Computed values

adsorbed (CH3)3CNH2 on the rhodium (111) surface already bearing 1.9 methylcyclopentadienyl groups per square nanometer (simulation cell of 1.57 nm² in the surface plane) was studied in rev-vdW-DF2 (remark: this method missed its lab check on clean surfaces), where its surface binding energy of the adsorbate, Eb (negative if bound) equals -1.25 eV.

SiH3SiH2 adsorbed on Si-terminated CoSi2(111) precovered with 3.4 acac per nm² (1.49 nm² cell, acac: acetylacetonate) was studied in rev-vdW-DF2 (remark: the surface itself rearranges; the layer has a lower arrangement that the search missed), where its minimum Si-Si bond length between adsorbate and surface equals 2.35 angstrom, its max. Si-H bond length (adsorbate) equals 1.52 angstrom and its d(Si–Si) in the adsorbate equals 2.35 angstrom.

Within r2SCAN on rescaled PBEsol geometries, an isolated 1.21 nm thick (100) slab of nickel (Ni) (space group Fm-3m, No. 225) (7 atomic layers thick, [011] transport direction, T = 300 K) (remark: not checked against measurements) is found to have a ballistic conductance per unit width at E − EF = -0.2 eV of 22.2 G₀/nm, a ballistic conductance per unit width at E − EF = -0.1 eV of 23.4 G₀/nm, a ballistic conductance per unit width at E − EF = +0.1 eV of 25.8 G₀/nm and a ballistic conductance per unit width at E − EF = +0.2 eV of 23.9 G₀/nm.

the sublimation 1/4 Mg4(OiPr)4(Me)4(s) → MgC4H10O(g) (P2/c phase, molecular solid, 2 formula units in each primitive cell) was studied in r2SCAN+rVV10//rev-vdW-DF2 (remark: the same calculation in rev-vdW-DF2 missed its lab check on differences between like compounds), where its sublimation energy at 0 K without ZPE equals 249.1 kJ/mol and its enthalpy of sublimation at 298 K equals 243.8 kJ/mol.

isolated Au(ads) at step B (triangular microfacet) of Zr(0001) was studied in r2SCAN+rVV10 (remark: this method missed its lab check on metal adatoms; the slab's magnetism may be an artefact), where its E_ads(step foot) relative to the gas-phase atom (negative = exothermic) equals -5.084 eV.

Within optB88-vdW//rev-vdW-DF2, the reaction SiCl4* → SiCl3* + Cl* on Si-terminated PtSi(011) (axes b < a < c) precovered with 5.7 Cl per nm² (1.58 nm² cell) (remark: the same calculation in rev-vdW-DF2 missed its lab check on clean surfaces' barriers; the barrier may be too high, as the path starts above the reactants' lowest state; the saddle has no imaginary mode on a rigid slab; the layer rearranges into a higher form than its reference, and a lower one may exist) is found to have an ETS − E(gas-phase reactant) of 1.72 eV and a transition-state energy relative to that on the clean surface, both referenced to the gas phase of 1.68 eV.

Within rev-vdW-DF2, the band of the bend of OH bonded to Ga (5 modes per cell) at the reacting site before the step O-H* + MoO2Cl2 → O-MoO2Cl* + HCl on (110) face of GaAs whose topmost Ga atoms each carry one OH and whose topmost As atoms each carry one H (lateral cell size 1.4 nm²) (remark: not checked against measurements) is found to have an infrared intensity I⊥ (per cell, field perpendicular to the surface plane) of 77 km/mol.

the reactant complex of the gas-phase silylation PtCl2(CO)2 + Si2Cl6 → Pt(SiCl3)Cl(CO)2 + SiCl4 (singlet) was studied in PBE0-D3(BJ)//ωB97X-D3(BJ) (remark: not checked against measurements), where its enthalpy minus the summed enthalpies of the isolated reactants, all at 298 K equals -20.2 kJ/mol.

The reaction Zr* + 4 F* + Hacac(g) → Zr vacancy + ZrF3(acac)(g) + HF(g) at a top Zr atom (originally bonded to 6 F; already out on the surface, 6.4 Å from its lattice site) on ZrO2(-111) (monoclinic, fluorinated surface, 18.0 F/nm²) (reconstructed surface, 1.33 nm² cell) was studied in ωB97M-V//r2SCAN+rVV10 (remark: r2SCAN+rVV10 missed its lab check on which materials etch; the surface has many rebuilt forms, and lower ones may exist; the surface is metastable, as it has a lower form), where its overall reaction energy per removed atom equals 2.23 eV.

The H_i–Ca_Al pair in α-aluminium oxide (charge +2, spin 1, about C1 symmetry, nucleus: O with 4 Al at 1.88 to 2.12 Å and 1 O at 2.14 Å, 7.11 Å from the atom with the most spin) was studied in PBEsol on HSE06 geometries, where its isotropic ¹⁷O hyperfine constant A_iso equals -16.5 MHz, its A_dip(¹⁷O) (A∥ = A_iso + 2A_dip) equals -29.8 MHz, its CQ(¹⁷O) equals -5.85 MHz and its atomic spin population (Voronoi partitioning) equals 0.372 electrons.

A Zn atom (bonded to 4 O; 3.64 Å from the defect) at interstitial H (charge +1; as a hydroxyl; nearest metals Zn at 2.3 Å, Zn at 2.5 Å, Zn at 2.5 Å, Zn at 2.6 Å and Zn at 2.7 Å) in a-GaZnO (Ga:Zn = 1:5) was studied in LAK on r2SCAN geometries (remark: such values missed their lab check; a learned potential made the glass; the sign means little, as η is near 1), where its ⁶⁷Zn quadrupole coupling constant (C_Q) equals -16.3 MHz.

An O atom (neighbours Zn at 1.85 Å (which has 4 O), Zn at 1.94 Å (5 O), In at 2.16 Å (4 O); 3.3 Å from the defect) at an O vacancy holding one H (charge -1; as H on metal; the missing O was bonded to 3 In; nearest metals In at 2.1 Å, In at 2.6 Å, In at 2.6 Å, Ga at 2.6 Å and Ga at 3.1 Å) in amorphous In-Ga-Zn oxide (In:Ga:Zn = 2:1:3) was studied in DFT (r2SCAN) (remark: such values missed their lab check; a learned potential made the glass; the structure isn't a minimum in HSE06; it may ionize in a larger cell; metals trap two of the electrons, and in HSE06 such forms are almost never as stable as charge +1), where its oxygen-17 quadrupolar coupling C_Q equals 4.08 MHz and its quadrupole asymmetry parameter η equals 0.74.

The N_O–Al_La pair in A-lanthanum(III) oxide (charge +2, spin 1/2, on the O site with 4 La at a mean 2.39 Å, about C1 symmetry, nucleus: Al with 3 O at 1.78 Å and 1 N at 1.94 Å, part of the defect, 1.94 Å from the atom with the most spin) was studied in hybrid DFT (HSE06), where its quadrupole coupling constant CQ(²⁷Al) equals -9.26 MHz, its η equals 0.61, its atomic spin population (Voronoi partitioning) equals 0.005 electrons, its spin-up minus spin-down s occupation in the atom's PAW sphere equals -0.003 electrons, its spin-up minus spin-down p occupation in the atom's PAW sphere equals -0.002 electrons and its d-projected spin magnetization within the atom's PAW sphere equals 0.003 electrons.

a regular Si-O bond near the interface of SiO2 on the polar faces of GaN (1.3 Å into the amorphous SiO2 from interface 1, the Ga face, (0001), of GaN against SiO2, total charge 0, reaction: Si-O + NH3 → Si-NH2 + H-O) was studied in r2SCAN + transition-state theory with a kT/h prefactor (remark: one path at one site in one model; not checked against measurements), where its log10(k_forward [s⁻¹]), ZPE included, at 125 °C equals -29.0, its log10(k_forward [s⁻¹]), ZPE included, at 400 °C equals -11.6, its common logarithm of the zero-point-corrected back-reaction rate in s⁻¹ at 125 °C equals -25.0 and its common logarithm of the zero-point-corrected back-reaction rate in s⁻¹ at 400 °C equals -9.3.

H_i in rhombohedral perovskite lanthanum aluminum oxide (total magnetic moment 1 μB for q = 0 and 0 μB for q = -1) was studied in hybrid DFT (HSE06) (remark: one charge is never the lowest (negative U); other motions may carry the capture; one vibration describes it poorly; such barriers missed their lab check, and real ones can be far lower), where its Eb (Marcus), hole capture, q = -1 equals 0.34 eV.

A Zn atom (bonded to 4 O; 3.62 Å from the defect) at an O vacancy holding one H (charge -1; as H on metal; the missing O was bonded to 1 Ga and 2 Zn; nearest metals Zn at 1.5 Å, Zn at 2.1 Å, Ga at 2.7 Å, Ga at 2.9 Å and Ga at 3.4 Å) in a-GaZnO (Ga:Zn = 1:1) was studied in DFT (r2SCAN) (remark: such values missed their lab check; a learned potential made the glass; metals trap two of the electrons), where its ⁶⁷Zn quadrupole coupling constant (C_Q) equals -18.9 MHz and its quadrupole asymmetry parameter η equals 0.85.

Within r2SCAN+rVV10, a single Au adatom on monolayer WS2 is found to have a nearest S neighbor distance in the transition-state geometry of the most favorable hop of 2.66 angstrom, an adatom z coordinate at the saddle point of the easiest hop, with the clean surface's topmost atom at z = 0 of 2.07 angstrom, a net atomic charge from Bader analysis at the saddle of the easiest hop of -0.01 e and an absolute value of the Hirshfeld-projected spin moment on the adatom, easiest-hop TS of 0.61 Bohr magnetons.

the gas-phase ligand-exchange reaction NbHF4 + SiH4 → NbH2F3 + SiH3F was studied in transition-state theory with Eckart tunneling on PW6B95-D3(BJ)//ωB97X-D3(BJ) (remark: not checked against measurements), where its common logarithm of the high-pressure limiting rate coefficient in cm³ molecule⁻¹ s⁻¹ at 100 °C equals -23.4, its common logarithm of the high-pressure limiting rate coefficient in cm³ molecule⁻¹ s⁻¹ at 200 °C equals -21.2, its common logarithm of the high-pressure limiting rate coefficient in cm³ molecule⁻¹ s⁻¹ at 300 °C equals -19.8 and its common logarithm of the high-pressure limiting rate coefficient in cm³ molecule⁻¹ s⁻¹ at 400 °C equals -18.8.

Within ωB97M-V//ωB97X-D3(BJ), the gas-phase oxidative addition of H2S to PtCl2(CO)2 to form PtH(SH)Cl2(CO)2 is found to have an Eckart κ(T) for the highest transition state at T = 100 °C of 1.6, an Eckart κ(T) for the highest transition state at T = 200 °C of 1.3, an Eckart κ(T) for the highest transition state at T = 300 °C of 1.2 and an Eckart κ(T) for the highest transition state at T = 400 °C of 1.1.

Pd_i in GeAsSe (space group Pnna, No. 52) was studied in r2SCAN+rVV10 with HSE06 band edges (remark: a lower state may be missing), where its zero-phonon line for electron capture in charge state +1 equals 1.53 eV, its Franck–Condon shift for electron capture at charge +1 equals 0.29 eV, its avg. phonon energy (e⁻ capture at q = +1) equals 11 meV, its classical energy barrier to non-radiative electron capture by the defect in charge state +1 equals 1.30 eV and its spectral width of the emission at room temperature (e⁻ capture, initial q = +1) equals 0.29 eV.

Within transition-state theory with Eckart tunneling on PBE0-D3(BJ)//ωB97X-D3(BJ), the gas-phase protolysis Ti(N(CH3)2)4 + (CH3)3CNH2 → Ti((CH3)3CNH)(N(CH3)2)3 + HN(CH3)2 (remark: the same calculation in ωB97M-V missed its lab check on rates) is found to have a common logarithm of the high-pressure limiting rate coefficient in cm³ molecule⁻¹ s⁻¹ at 100 °C of -22.7, a common logarithm of the high-pressure limiting rate coefficient in cm³ molecule⁻¹ s⁻¹ at 200 °C of -21.4, a common logarithm of the high-pressure limiting rate coefficient in cm³ molecule⁻¹ s⁻¹ at 300 °C of -20.5 and a common logarithm of the high-pressure limiting rate coefficient in cm³ molecule⁻¹ s⁻¹ at 400 °C of -19.8.

A Zn atom (bonded to 4 O; 2.59 Å from the defect) at interstitial H (charge +1; as a hydroxyl; nearest metals Zn at 2.4 Å, Zn at 2.4 Å, Zn at 2.6 Å, Zn at 2.6 Å and In at 2.6 Å) in a-InZnO (In:Zn = 1:3) was studied in LAK on r2SCAN geometries (remark: such values missed their lab check; a learned potential made the glass), where its ⁶⁷Zn quadrupole coupling constant (C_Q) equals -24.5 MHz.

Within HISS, Zr on Si's site next to interstitial Li in α-quartz SiO2 (space group P3221) (net spin 0 μB at charge +1 and 1 μB at charge 0) (remark: such values missed their lab check) is found to have an energy released on relaxing charge state +1 from the equilibrium geometry of charge state 0 to its own of 1.32 eV, a Huang–Rhys factor in charge state +1, starting from the geometry of charge state 0 of 35, a ħω_eff, charge state q = +1, along the +1/0 configuration coordinate of 31 meV, an energy released on relaxing charge state 0 from the equilibrium geometry of charge state +1 to its own of 1.34 eV, a Huang–Rhys factor in charge state 0, starting from the geometry of charge state +1 of 34 and a ħω_eff, charge state q = 0, along the +1/0 configuration coordinate of 32 meV.

Within DD-RSH-CAM, Pd_Si in zircon-type hafnium orthosilicate (remark: less sure for a partly filled d or f shell) is found to have a (3-/2-) CTL above the VBM of 6.16 eV, a (3-/2-) CTL below the CBM of 2.74 eV, a (4-/3-) CTL above the VBM of 7.58 eV and a (4-/3-) CTL below the CBM of 1.31 eV.

C substituting for O together with added F near the amorphous SiO2/amorphous InGaZnO4 interface (structural model 2) (depth in a-InGaZnO4 = 3.7 Å, relative to interface 1) was studied in hybrid DFT (HSE06) (remark: one site in one model), where its total spin magnetization in charge state +4 equals 1 Bohr magnetons and its peak single-atom spin from Hirshfeld population analysis, on C, in the +4 charge state equals 0.39 Bohr magnetons.

Within r2SCAN+rVV10, polar orthorhombic (Pca21) Hf0.5Zr0.5O2 with La on 6.25% of the cation sites and H on 3.12% of the anion sites (stress-free, one quasi-random Hf15Zr15La2O62H2 cell, uniform polarization reversal with the polar and spacer layers swapping roles) is found to have a mean anion–cation relative displacement of 0.556 angstrom and an average dynamical charge per anion along the switching path of -1.92 e.

Y on B's site in zinc-blende BP (space group F-43m) (charge +2, Y relaxed off the site, no free-carrier scattering) was studied in r2SCAN + T-matrix and Boltzmann transport (remark: this method missed its lab check on dopants that give free carriers; rough, as it's largely extrapolated to long waves; rough, as its electronic state depends on the k-points; rough, as an atom is too loosely held to be harmonic; sensitive to a small gap between the defect's levels; its structure depends on the supercell's size), where its lattice thermal conductivity κL (300 K, 1e21 defects/cm³) equals 21.2 W/mK.

Within r2SCAN molecular dynamics, the recoil ejection of AlO from the surface of O-modified Al(110) (4.4 O nm⁻² added to the bare surface) (outward-normal kick to the whole AlO group incl. shared ligands, 1 Al-Al, 3 Al-O and 1 O-Al bonds to the surface, Al 0.94 Å below the highest atom, 0.90 nm² cell, 0 K, single trajectory at 11.85 eV recoil) is found to have an increase in potential energy at t = 7.54 fs of 1.70 eV, an increase in potential energy at t = 16.08 fs of 4.50 eV, an increase in potential energy at t = 26.17 fs of 6.61 eV, an increase in potential energy at t = 40.06 fs of 7.34 eV, an increase in potential energy at t = 62.56 fs of 6.55 eV and an increase in potential energy at t = 83.57 fs of 7.98 eV.

The etch step (*Ge)2(*GeI)GeI + H(g) → Ge-H-Ge, with the radical bridging the two atoms whose bond has parted (H• breaking the Ge-Ge back bond) on Ge(100)-(2×1) slab fully I-capped at the dimers, one I per dimer atom (lateral cell area of 1.28 nm²) was studied in r2SCAN+rVV10 (remark: not checked against measurements; a structure isn't fully relaxed; its electronic state is in doubt), where its product energy with respect to the separated reactants equals -1.12 eV.

an N vacancy near the interface of SiO2 deposited on the polar faces of Al0.25Ga0.75N (0.7 Å into the Al0.25Ga0.75N from interface 2, the N face, (000-1), of Al0.25Ga0.75N against SiO2, at a site bonded to 1 Al + 2 Ga + 1 Si) was studied in hybrid DFT (HSE06) (remark: one site in one model; the defect moves or rebonds away from this site; this method missed its lab check), where its Fermi level position above the Al0.25Ga0.75N VBM where the stable charge state changes between +1 and 0 equals 3.68 eV, its EC − Et (+1/0, Al0.25Ga0.75N) equals 0.04 eV, its +1/0 trap level above the valence band edge of amorphous SiO2 equals 4.56 eV and its Ec − E(+1/0), amorphous SiO2 equals 2.92 eV.

N3≡Ga• + SH near the polar-face Si3N4/GaN interface (d = 0.6 Å into GaN, interface 1: Ga-polar GaN(0001)/Si3N4) was studied in HISS (remark: one site in one model; the site was built around H, so may be tight; a lower structure may be missing; a nearby site is lower; a lower state of another sort isn't counted; not checked against measurements), where its dissociation energy into the defect plus a free SH radical (positive if bound), charge +1 conserved equals -0.43 eV.

Within r2SCAN+rVV10, the etch step (*NH)2(*O)Si(OH) + HF(g) → (*NH)2SiF(OH) + *OH (HF breaking the Si-O back bond) on non-crystalline Si2N2O with functional groups at areal densities of 1.7 nm⁻² (NH2), 3.4 nm⁻² (OH) and 3.4 nm⁻² (NH) (1.18 nm² slab cell, reaction at the Si with starting bonds of 1.62 and 1.66 Å to O and 1.70 and 1.73 Å to N, of which the 1.66 Å one is cleaved) (remark: this method missed its lab check on barriers; a higher saddle may lie on the way; its edge-sharing tetrahedra may be unusually reactive; one patch of a glass that a learned potential made; one site of one small amorphous model; the surface is metastable, as it has a lower form) is found to have an activation barrier relative to the adsorbed reactants of 1.79 eV and an E(TS) − E(separated reactants) of 0.86 eV.